BiGe2SbTe5 [#8] was studied in GGA-PBEsol (remark: doubtful: the cell and its end members may not have kept one structure), where its mixing energy relative to Ge2Sb2Te5 and Ge2Bi2Te5 in the Cm structure equals 0.788 meV per atom.